{"compound": "antipolar orthorhombic (Pbca) Hf0.5Zr0.5O2 doped with 3.12 cat.% Mn, charge-compensated by oxygen vacancies on 1.56% of the O sites", "system": "stress-free, one quasi-random Zr16Hf15MnO63 cell", "method": "HSE06 on r²SCAN+rVV10 geometries", "remark": "not checked against measurements", "energy above the polar orthorhombic phase (Pca2_1) [meV per formula unit]": -8.0}
{"compound": "antipolar o-ZrO2 (Pbca) with 3.12% of cation sites occupied by Ca and 3.12% by Mo", "system": "stress-free, one quasi-random Zr30CaMoO64 cell", "method": "DFT (LDA)", "remark": "not checked against measurements", "energy above the polar orthorhombic phase (Pca2_1) [meV per formula unit]": -14.6}
{"compound": "non-polar orthorhombic (Pbcn) HfO2 with Y on 6.25% of the cation sites and compensating vacancies on 1.56% of the O sites, with the dopants filling adjacent cation planes in turn, normal to the polar phase's b axis", "system": "stress-free, Hf30Y2O63 cell", "method": "r²SCAN+rVV10", "remark": "not checked against measurements", "energy above the polar orthorhombic phase (Pca2_1) [meV per formula unit]": 89.9}
{"compound": "tetragonal (P42/nmc) ZrO2 with Al on 6.25% of the cation sites, Ce on 3.12% of the cation sites and compensating vacancies on 1.56% of the O sites", "system": "stress-free, one quasi-random Zr29Al2CeO63 cell", "method": "DFT (LDA)", "remark": "the same calculation in r2SCAN+rVV10 missed its lab check", "energy above the polar orthorhombic phase (Pca2_1) [meV per formula unit]": -40.6}
{"compound": "ZrO2 with the monoclinic P21/c structure and dual cation substitution by Y (3.12%) and Ta (3.12%)", "system": "stress-free, one quasi-random Zr30YTaO64 cell", "method": "DFT-PBEsol", "remark": "not checked against measurements", "energy above the polar orthorhombic phase (Pca2_1) [meV per formula unit]": -50.0}
{"compound": "monoclinic P21/c ZrO2 with 3.12% cation-site Ni doping and 1.56% of O sites vacant for charge compensation", "system": "stress-free, one quasi-random Zr31NiO63 cell", "method": "DFT (LDA)", "remark": "not checked against measurements", "energy above the polar orthorhombic phase (Pca2_1) [meV per formula unit]": -31.7}
{"compound": "tetragonal (P42/nmc) HfO2 doped with 12.5 at.% Ti (cation basis)", "system": "stress-free, one quasi-random Hf28Ti4O64 cell", "method": "DFT-r2SCAN", "remark": "the same calculation in r2SCAN+rVV10 missed its lab check; the tetragonal cell is distorted, and is tetragonal only on average", "energy above the polar orthorhombic phase (Pca2_1) [meV per formula unit]": 33.6}
{"compound": "vacancy-compensated antipolar Pbca-HfO2 (3.12 cation% Y, 3.12 cation% Sc, 1.56% of O sites vacant)", "system": "stress-free, one quasi-random Hf30YScO63 cell", "method": "DFT-r2SCAN", "remark": "not checked against measurements", "energy above the polar orthorhombic phase (Pca2_1) [meV per formula unit]": -11.6}
{"compound": "Ce:HfO2 in the antipolar Pbca phase, 6.25 cation% Ce", "system": "stress-free, one quasi-random Hf30Ce2O64 cell", "method": "DFT-PBEsol", "remark": "not checked against measurements", "energy above the polar orthorhombic phase (Pca2_1) [meV per formula unit]": -12.1}
{"compound": "vacancy-compensated antipolar Pbca-HfO2 (6.25 cation% Al, 6.25 cation% Y, 3.12% of O sites vacant)", "system": "stress-free, one quasi-random Hf28Al2Y2O62 cell", "method": "r²SCAN+rVV10", "remark": "not checked against measurements; the polar phase is strongly distorted", "energy above the polar orthorhombic phase (Pca2_1) [meV per formula unit]": -14.7}
{"compound": "antipolar o-Hf0.5Zr0.5O2 (Pbca) with 12.5% of cation sites occupied by Lu and 12.5% by Nb", "system": "stress-free, one quasi-random Hf12Zr12Lu4Nb4O64 cell", "method": "HSE06 on r²SCAN+rVV10 geometries", "remark": "not checked against measurements", "energy above the polar orthorhombic phase (Pca2_1) [meV per formula unit]": -7.6}
{"compound": "vacancy-compensated antipolar Pbca-ZrO2 (6.25 cation% Al, 6.25 cation% Ga, 3.12% of O sites vacant)", "system": "stress-free, one quasi-random Zr28Al2Ga2O62 cell", "method": "r²SCAN+rVV10", "remark": "not checked against measurements; the polar phase is strongly distorted", "energy above the polar orthorhombic phase (Pca2_1) [meV per formula unit]": 26.7}
{"compound": "non-polar Pbcn phase of Hf0.5Zr0.5O2 with 12.5% of the cations replaced by In and 12.5% by Ta", "system": "stress-free, one quasi-random Hf12Zr12In4Ta4O64 cell", "method": "DFT (LDA)", "remark": "not checked against measurements", "energy above the polar orthorhombic phase (Pca2_1) [meV per formula unit]": 93.5}
{"compound": "monoclinic P21/c Hf0.5Zr0.5O2 with 6.25% cation-site Ba doping and 3.12% of O sites vacant for charge compensation", "system": "stress-free, one quasi-random Hf15Zr15Ba2O62 cell", "method": "DFT-r2SCAN", "remark": "not checked against measurements", "energy above the polar orthorhombic phase (Pca2_1) [meV per formula unit]": -26.0}
{"compound": "HfO2 in the monoclinic P21/c phase with Zr on 25% of cation sites, the dopants occupying adjacent cation planes in turn, planes perpendicular to the polar-phase b axis", "system": "stress-free, Hf24Zr8O64 cell", "method": "DFT (LDA)", "remark": "not checked against measurements", "energy above the polar orthorhombic phase (Pca2_1) [meV per formula unit]": -46.7}
{"compound": "zinc-doped tetragonal ZrO2 (space group P42/nmc) with Zn on 6.25% of its cation sites and compensating vacancies on 3.12% of its O sites", "system": "stress-free, one quasi-random Zr30Zn2O62 cell", "method": "DFT-r2SCAN", "remark": "the same calculation in r2SCAN+rVV10 missed its lab check", "energy above the polar orthorhombic phase (Pca2_1) [meV per formula unit]": -11.9}
{"compound": "C-doped monoclinic Hf0.5Zr0.5O2 (P21/c) with 6.25% of cation sites substituted", "system": "stress-free, one quasi-random Hf15Zr15C2O64 cell", "method": "DFT (LDA)", "remark": "not checked against measurements", "energy above the polar orthorhombic phase (Pca2_1) [meV per formula unit]": -45.9}
{"compound": "tetragonal (P42/nmc) HfO2 with Y on 6.25% of the cation sites and F on 3.12% of the anion sites", "system": "stress-free, one quasi-random Hf30Y2O62F2 cell", "method": "r²SCAN+rVV10", "remark": "this method missed its lab check; the tetragonal cell is distorted, and is tetragonal only on average", "energy above the polar orthorhombic phase (Pca2_1) [meV per formula unit]": 69.1}
{"compound": "La,F-codoped monoclinic ZrO2 (P21/c) with La on 12.5% of cation sites and F on 6.25% of anion sites", "system": "stress-free, one quasi-random Zr28La4O60F4 cell", "method": "HSE06 on r²SCAN+rVV10 geometries", "remark": "not checked against measurements", "energy above the polar orthorhombic phase (Pca2_1) [meV per formula unit]": -42.9}
{"compound": "Te-doped monoclinic ZrO2 (P21/c) with 12.5% of cation sites substituted", "system": "stress-free, one quasi-random Zr28Te4O64 cell", "method": "DFT (LDA)", "remark": "not checked against measurements", "energy above the polar orthorhombic phase (Pca2_1) [meV per formula unit]": -38.1}
{"compound": "Sn:ZrO2 in the antipolar Pbca phase, 6.25 cation% Sn", "system": "stress-free, one quasi-random Zr30Sn2O64 cell", "method": "HSE06 on r²SCAN+rVV10 geometries", "remark": "not checked against measurements", "energy above the polar orthorhombic phase (Pca2_1) [meV per formula unit]": -4.2}
{"compound": "monoclinic (P21/c) ZrO2 with Sc on 18.8% of the cation sites and compensating vacancies on 4.69% of the O sites", "system": "stress-free, one quasi-random Zr26Sc6O61 cell", "method": "r²SCAN+rVV10", "remark": "not checked against measurements; a more distorted form of the stress-free polar phase is lower", "energy above the polar orthorhombic phase (Pca2_1) [meV per formula unit]": -51.3}
{"compound": "ZrO2:Y,Sc (P21/c monoclinic), Y on 3.12% and Sc on 3.12% of cation sites, compensating vacancies on 1.56% of O sites", "system": "stress-free, one quasi-random Zr30YScO63 cell", "method": "r²SCAN+rVV10", "remark": "not checked against measurements", "energy above the polar orthorhombic phase (Pca2_1) [meV per formula unit]": -31.3}
{"compound": "monoclinic (P21/c) HfO2 with uncompensated vacancies on 1.56% of the O sites", "system": "stress-free, Hf32O63 cell", "method": "DFT-PBEsol", "remark": "not checked against measurements", "energy above the polar orthorhombic phase (Pca2_1) [meV per formula unit]": -55.1}